Computed values

| Formula | Symmetry | System | Theory | Remark | Result |
|---|---|---|---|---|---|
| dissociation of adsorbed CH3CH2CH2CH2 into adsorbed CH3CH2CH2CH and H on the Ni/Si-terminated NiSi(111) surface | - | - | rev-vdW-DF2 | this method missed its lab check; the barrier may be too low, as DFT didn't follow the whole path | reaction barrier measured from the adsorbed reactant 1.37 eV |
| 4H-carborundum | - | H-Be pair (H_i–Be_Si), 4H polytype, charge -1, nearly C3v symmetry, local vibrational mode: the 4th highest of 4, in a phonon gap | r2SCAN | its lab check passed, but had no case like this | harmonic vibrational frequency 647 1/cm |
| amorphous SiO2 surface bearing 4.1 OH per square nanometre | - | etch step (*O)2Si(OH)2 + HF(g) → (*O)SiF(OH)2 + *OH (HF breaking the Si-O back bond, with a neighbouring group of the surface as the proton's relay), at a site where one Si atom starts bonded to O at 1.60, O at 1.63, O at 1.64, O at 1.64 Å, 1.45 nm² cell | ωB97M-V//r2SCAN+rVV10 with a CCSD(T) cluster correction | r2SCAN+rVV10 missed its lab check on barriers; one patch of a glass that a learned potential made; one site of one small amorphous model; the surface is metastable, as it has a lower form | barrier height measured from the adsorbed state 2.19 eV; energy of the TS referenced to the separated reactants 1.59 eV; barrier height for the reverse reaction 2.11 eV |
| TiAl3 | I4/mmm | Zn migration by the vacancy mechanism, on Al's site, paired with a vacancy of Al | RPBE on r2SCAN geometries | not checked against measurements; an upper bound; activation energies built on it missed their lab check | migration barrier within the (001) plane 0.92 eV; upper bound on the 3D migration barrier 1.29 eV; highest saddle-point energy for solute jumps, relative to the most stable solute–vacancy pair 0.89 eV |
| ZrAl | Cmcm | interstitial Zr, in an open site, not as a dumbbell, lowest such form found | r2SCAN + dilute-defect thermodynamics with r2SCAN vibrations | not checked against measurements; uses lower magnetic states in which it wasn't relaxed | log10 ceq (per lattice site) at 400 °C, stoichiometric composition -28.1; base-10 logarithm of the equilibrium number of defects per lattice site at 400 °C in off-stoichiometric material with 0.2 at.% excess aluminum -31.7; base-10 logarithm of the equilibrium number of defects per lattice site at 400 °C in off-stoichiometric material with 0.2 at.% excess zirconium -24.4 |
| gaseous WO2(OEt)2 | - | name: diethoxodioxotungsten | ωB97X-D3(BJ) | - | shortest W–O bond length (central atom to ligand) 1.708 Å; longest W(center)–O(ligand) distance 1.866 Å; smallest O–W–O bond angle 107 degrees; largest oxygen–tungsten–oxygen bond angle 111 degrees |
| tantalum(III) nitride | P-6m2 | F in an interstitial position (F_i), under 1 bar of F2, if no compound forms | PBEsol on rescaled r2SCAN geometries | not checked against measurements | log₁₀ solubility of F (F/host atomic ratio) at 100 °C -23.1; log₁₀ solubility of F (F/host atomic ratio) at 400 °C -15.1; log₁₀ solubility of F (F/host atomic ratio) at 800 °C -11.4 |
| rhombohedral lanthanum aluminium oxide | - | interstitial H (H_i) diffusion, path: the lowest for long-range travel, charge +1 | r2SCAN | rough, as the host's stress is far from linear; a rival form or path lies close; an unconfirmed saddle; not checked against measurements | ΔVm (> 0 if the migration barrier rises under compression) 0.7 Å3; dE_m/dε for in-plane biaxial strain, (001) plane (ε > 0 in tension) -11 meV/%; lower limit over orientations of the slope of hopping barrier versus tensile strain, uniaxial loading along [100] -80 meV/%; largest (most positive) strain coefficient of the migration energy among orientations, under uniaxial tension along [100] 46 meV/% |
| gaseous Mo(dmae) | - | name: (2-dimethylaminoethoxo)molybdenum | r2SCAN-D4//ωB97X-D3(BJ) | not checked against measurements; a ground state's spin is unsure | adiabatic electron affinity (rearranged anion) 0.22 eV; vertical electron detachment energy of the rearranged anion 0.60 eV |
| monoclinic gallium sesquioxide | - | vacancy-C pair (V_O–C_O), charge -2, on the O site with 3 Ga at 1.84 to 1.94 Å and the O site with 4 Ga at 1.87 to 2.07 Å, atom: O with 4 Ga at 1.82 to 2.27 Å, 2.8 Å from the defect | r2SCAN | - | ground-state q_Bader(O) -1.32 e; change in O Bader charge relative to the perfect crystal -0.01 e |
| bare Mo(110) | - | reaction Mo(PhEt)2 → C16H19Mo* + H* (by C-H scission; Mo(PhEt)2 = bis(ethylbenzene)molybdenum) at a full inhibitor layer of acetylacetone (enol) (bound by Hacac → C5H7O2* + ½ H2; 3.3 per nm²), 1.54 nm² cell | r2SCAN+rVV10 | not checked against measurements | transition-state energy referenced to the reactants at infinite separation 1.60 eV; barrier height measured from the adsorbed state 2.35 eV; inhibitor-induced shift in transition-state energy (inhibited minus uninhibited surface, each at its best site) 5.13 eV; reaction energy before product desorption, relative to the separated reactants 0.69 eV |
| amorphous HfO2 with 6.7 OH per nm² | - | FC6H4NH2 adsorbed, 1.19 nm² cell | r2SCAN+rVV10 | one patch of a glass that a learned potential made | change in surface dipole moment per simulation cell upon adsorption (positive when its positive end faces outward) 0.17 e Å; zero-point vibrational energy correction to E_ads 0.08 eV; entropy change upon adsorption within the harmonic approximation, T = 250 °C, p = 1 bar -197 J/(mol K) |
| bare Cu(111) | - | reaction [C6H5S]* + HfCp(NMe2)3 → NMe2* + [C6H5S]Hf(C5H5)(NMe2)2 (HfCp(NMe2)3 = (cyclopentadienyl)tris(dimethylamido)hafnium) at a full inhibitor layer of benzenethiol (bound by PhSH → C6H5S* + ½ H2; 5.4 per nm²), 1.48 nm² cell | optB88-vdW//r2SCAN+rVV10 | not checked against measurements; a surface atom is drawn up, over an unknown barrier | reaction energy before product desorption, relative to the separated reactants -0.01 eV; ΔEr for non-interacting reactants going to non-interacting products 1.88 eV |
| polar o-phase (Pca21) ZrO2 (111) film with 5 layers of metal ions and vacuum on both sides | - | polar axis c, with 4 × (O replaced by NH) on each face per 46 Å² cell | r2SCAN+rVV10 | not checked against measurements; sensitive to the arrangement of H; the k-mesh can miss a band edge | EA (bulk band edge, positive polar face) 0.46 eV; bulk-based EA of the negatively polarized surface 1.74 eV |
| CHCHN(ads) → C2H2(ads) + N(ads) on Si-terminated NiSi2(111) | - | - | rev-vdW-DF2 | not checked against measurements | surface reaction energy ΔE, each adsorbate in its own cell 1.12 eV |
| Al,F-codoped polar orthorhombic Hf0.5Zr0.5O2 (Pca2₁) with Al on 3.12% of cation sites and F on 1.56% of anion sites | - | stress-free, one quasi-random Zr16Hf15AlO63F cell | r2SCAN+rVV10 | - | volumetric mass density 8.056 g/cc; effective polar-mode frequency 308 1/cm |
| Mg + Nb system (two neutral atoms in free space) | - | lowest electronic state found, spin-unrestricted | scalar-relativistic r2SCAN | - | ⟨S²⟩(R = 1.1 Å) 3.83; ⟨S²⟩(R = 1.2 Å) 3.93; ⟨S²⟩(R = 1.3 Å) 3.95; ⟨S²⟩(R = 1.4 Å) 3.98; ⟨S²⟩(R = 1.5 Å) 0.86; ⟨S²⟩(R = 1.6 Å) 8.97 |
| isolated Rh adatom on Rh(111) with in-surface Ru at a concentration of 1/4 ML | - | - | PBEsol | not checked against measurements; the added element's arrangement is assumed | lowest hopping diffusion barrier 0.480 eV |
| clean Si0.75Ge0.25(001)-2×1 | - | band of the twist of SiH2 bonded to two Si (mixed with the wag of SiH2 bonded to two Si; one mode per cell) at the reacting site after the step Si2H6(g) → Si2H5* + H* (at the two atoms of one dimer (bare Si and bare Si)), 2.4 nm² cell | r2SCAN+rVV10 | not checked against measurements; this method's intensities are noisy on Si and Ge, and weak ones by twofold or more; the product may have lower forms | per-cell infrared absorption intensity for light polarized normal to the surface 0.2 km/mol |
| third transition state in the aqueous cleavage of the Si-O bond of Si(OSiH3)(CH3)2-OSiH3 (a cluster model of a low-k organosilicate) by water | - | 3 further explicit waters, in pure water, associative path; at this point: Si-O breaks and 2 H transfers | ωB97M-V/SMD//B3LYP-D4 | - | Wiberg bond index of the Si–O bond to the leaving group 0.43; central Si atomic charge (IAO) 1.66 e; partial charge on the leaving oxygen from intrinsic atomic orbital analysis -1.00 e |
| Si substituting for Cu at the (211) twin boundary in θ-CuAl2 | - | 1.36 solute atoms per nm² | r2SCAN + Landauer transport | this method missed its lab check on pure metals' clean boundaries; may include another fault beside the boundary; may not be converged | solute-induced increase in specific grain boundary resistance 0.043 fΩ m²; resistance–area product (RA) 0.957 fΩ m²; 1 − T̄ (T̄ = mean electron transmission probability) 47.6 %; area-normalized Landauer conductance 0.4981 ×10¹⁵ S/m² |
| ligand-exchange pathway from Al(CH3)2Cl + AlH3 to AlH(CH3)Cl + AlH2(CH3) in the gas phase | - | - | collision-limit rate theory on PW6B95-D3(BJ)//ωB97X-D3(BJ) | not checked against measurements; no saddle was found, and the real rate may be far lower; the pair may be trapped as a complex | upper-bound log₁₀[k∞(100 °C)/(cm³ molec⁻¹ s⁻¹)] -9.4; upper-bound log₁₀[k∞(200 °C)/(cm³ molec⁻¹ s⁻¹)] -9.4; upper-bound log₁₀[k∞(300 °C)/(cm³ molec⁻¹ s⁻¹)] -9.3; upper-bound log₁₀[k∞(400 °C)/(cm³ molec⁻¹ s⁻¹)] -9.3 |
| H_i defect in amorphous In-Ga-Zn oxide, cation ratio In:Ga:Zn = 2:2:1 | - | 168-atom sample no. 4, Fermi level at the conduction band minimum, against ½H2 | HSE06 (relaxed in HSE06) | a learned potential made the glass; the activation energy is too high, to judge by measurements | formation energy of the most stable site plus percolation barrier for migration, charge +1 0.46 eV |
| amorphous InGaZnO4 (cooled at 3 K/ps) | - | H atom (neighbours Zn at 1.66 Å (which has 3 O), Zn at 1.76 Å (4 O); nearest O at 2.66 and 2.73 Å) at an O vacancy holding one H (charge -1; as H on metal; the missing O was bonded to 1 In, 1 Ga and 1 Zn; nearest metals In at 1.7 Å, Ga at 1.8 Å, Zn at 2.1 Å, Zn at 2.8 Å and Ga at 3.1 Å) | r2SCAN | such values missed their lab check, which had only other elements; a learned potential made the glass; metals trap two of the electrons, and in HSE06 such forms are almost never as stable as charge +1 | C_Q(²H) -0.040 MHz; quadrupole asymmetry parameter η 0.79 |
| reaction HF + SiF3(CH(SiH3)2) → SiF4 + SiH3(CH2SiH3) in aqueous solution | - | undissociated molecules at 1 mol/L in pure water, no explicit solvent | ωB97M-V/C-PCM//B3LYP-D4 | checked against only a few measurements | ΔG_rxn at 25 °C -97.0 kJ/mol |
| elemental ruthenium | Fm-3m | Li substituting for Ru at an intrinsic stacking fault (ISF) on (111) | r2SCAN (VASP) | not checked against measurements | ΔE_seg (site adjacent to the fault plane, nearest position, negative = segregation favored) 0.170 eV; segregation energy at the lowest-energy site near the fault (negative = bound) -0.103 eV |
| gas-phase reaction InMe2(OtBu) → InMe(OtBu) + Me | - | - | ωB97M-V//PBE0-D3(BJ) | not checked against measurements | bond strength as the dissociation enthalpy at T = 298 K 263.6 kJ/mol; reaction free energy at 298 K and 1 bar 218 kJ/mol; reaction free energy at 500 K and 1 bar 185 kJ/mol; reaction free energy at 700 K and 1 bar 153 kJ/mol |
| SiMe3Cl adsorbed on hydroxylated bixbyite Y2O3(111), with 3.1 bridging OH per nm² | - | coverage 0.52 per nm², intact | ωB97M-V//r2SCAN+rVV10 | not checked against measurements; at best metastable, as a reacted form is lower in r2SCAN+rVV10 | Ead (negative values indicate attraction to the surface) -0.79 eV |
| aluminium antimonide | - | N substituting for Sb (N_Sb) | HSE06 | - | 0–0 transition energy for hole capture starting from charge state -1 1.32 eV |
| protonolysis reaction HfF4(g) + HCl(g) → HfClF3(g) + HF(g) | - | - | ωB97X-D3(BJ) | - | length of the reacting Hf–F bond in the first reactant 1.90 Å; MBO of the reacting Hf–F bond in reactant 1 0.98; Hirshfeld atomic charge on hafnium in reactant 1 1.07 e; length of the reacting H–Cl bond in the second reactant 1.28 Å; Mayer bond order of the second reactant's reacting hydrogen–chlorine bond 0.99 |
| organosilicate glass (SiCOH) with one methyl group to three Si (modelled as Si30C10O55H30) | - | reaction Si-CH3 + HF → Si-F + CH4 of one molecule with one Si-CH3 bond, at one 1.83 Å bond picked for a low product, with the attacked Si bonded to 3 O and 1 C, and the leaving C to 3 H and 1 Si at angles of 110°, 111° and 112° to the bond, with the molecule beside it, before it reacts | r2SCAN+rVV10 | the glass is a bond-switching model | net charge on the attacked Si by Bader partitioning 3.15 e; AIM charge on the departing carbon atom -0.77 e; atoms-in-molecules (AIM) net charge of the molecule's fluorine -0.80 e; q_Bader(transferred H) 0.75 e |
| the reaction Rh(CH3)F5* → RhF5* + CH3* on Al/Rh-terminated RhAl(110) | - | - | optB88-vdW//rev-vdW-DF2 | the same calculation in rev-vdW-DF2 missed its lab check; the barrier may be far too high, as the path may not begin at the reactant's lowest pose; only an estimate, as no saddle converged | reaction barrier measured from the adsorbed reactant 0.54 eV |